Computed values

crystal & case & method & result \\
\hline
aqueous Si(OH)2-CH2 in the ring Si(OH)2CH2(SiH2CH2) & before any attack on the bond shown by the dash & B3LYP-D4/C-PCM & internuclear distance of the scissile Si–C bond to the leaving group 1.874 angstrom \\
reactant complex of the gas-phase ligand exchange SiH2(CH3)(N(CH3)2) + AlH3 → SiH3N(CH3)2 + AlH2(CH3) & singlet & ωB97X-D3(BJ) & Si-C bond length (bond that breaks during the reaction) 1.85 angstrom; Si-C MBO (bond broken on reaction) 1.15; Al-H bond length (bond that breaks during the reaction) 1.61 angstrom; Al-H MBO (bond broken on reaction) 0.94; Si–H distance (bond formed in the reaction) 3.08 angstrom; Mayer bond order (MBO) of the Si–H bond created during the reaction 0.02 \\
the gas-phase ligand exchange Si(CH3)4 + SiH3N(CH3)2 → Si(CH3)3(N(CH3)2) + SiH3CH3 & - & ωB97X-D3(BJ) & length of the first reactant's silicon–carbon bond undergoing reaction 1.88 angstrom; first-reactant Mayer bond order for the Si–C bond that undergoes reaction 1.12; Hirshfeld charge of Si in the first reactant 0.39 e; length of the reacting Si–N bond in the second reactant 1.72 angstrom; Mayer bond order of the reacting Si-N bond in the second reactant 1.11; Si Hirshfeld charge (reactant 2) 0.34 e \\
second transition state in the aqueous cleavage of the Si-C bond of SiF3-CH2Si(OH)3 (a cluster model of SiC or SiCO) by HF2⁻ & 3 further explicit waters, etchant at 1 mol/L, associative path; at this point: Si-F forms and H transfer & B3LYP-D4/C-PCM & internuclear distance of the scissile Si–C bond to the leaving group 1.902 angstrom; absolute value of the imaginary frequency 121 cm-1; bond-forming Si–F distance 2.425 angstrom; angle of the bond being formed to the leaving-group bond 81 ° \\
association complex formed by SiHCl(CH$_{3}$)$_{2}$ and BH$_{3}$ in the gas phase before they exchange ligands to yield SiH$_{2}$ClCH$_{3}$ and BH$_{2}$CH$_{3}$ & singlet & ωB97X-D3(BJ) & Si-C bond length (bond that breaks during the reaction) 1.85 angstrom; Si-C MBO (bond broken on reaction) 1.18; B-H bond length (bond that breaks during the reaction) 1.23 angstrom; B-H MBO (bond broken on reaction) 0.65; Si–H distance (bond formed in the reaction) 1.90 angstrom; Mayer bond order (MBO) of the Si–H bond created during the reaction 0.28 \\
the first transition state in the aqueous cleavage of the Si-C bond of Si(OH)3-CH2F (a cluster model of a low-k film, as made or after a plasma) by water & 3 further explicit waters, in pure water, associative path; at this point: Si-O forms and 2 H transfers & B3LYP-D4/C-PCM & internuclear distance of the scissile Si–C bond to the leaving group 1.915 angstrom; absolute value of the imaginary frequency 692 cm-1; bond-forming Si–O distance 1.812 angstrom; angle of the bond being formed to the leaving-group bond 85 ° \\
TS1 for HF$_{2}$⁻ cleavage of the Si-C bond in Si(OH)$_{3}$-CH$_{3}$, a cluster model of low-k organosilicate glass, in water & 1 further explicit water, etchant at 1 mol/L, associative path; at this point: Si-F forms & B3LYP-D4/C-PCM & internuclear distance of the scissile Si–C bond to the leaving group 1.859 angstrom; absolute value of the imaginary frequency 131 cm-1; bond-forming Si–F distance 2.179 angstrom; angle of the bond being formed to the leaving-group bond 84 ° \\
transition state of the gas-phase reaction CoCp(CO)2 + Si(OCH3)(OSiH3)3 → Co(CH3O)(CO)2 + Si(OSiH3)3(cyclo[CHCHCHCHCH]) & triplet path, step 1 of 2; second reactant: a molecular model of a methoxy group; surface modeled: silica & ωB97X-D3(BJ) & Si–C distance (bond formed in the reaction) 2.30 angstrom; Mayer bond order (MBO) of the Si–C bond created during the reaction 0.48 \\
second transition state in the aqueous cleavage of the Si-C bond of Si(CH3)(OH)2-CH3 (a cluster model of a low-k organosilicate) by F⁻ & 3 further explicit waters, etchant at 1 mol/L, associative path; at this point: Si-C breaks and H transfer & B3LYP-D4/C-PCM & internuclear distance of the scissile Si–C bond to the leaving group 2.557 angstrom; absolute value of the imaginary frequency 1003 cm-1 \\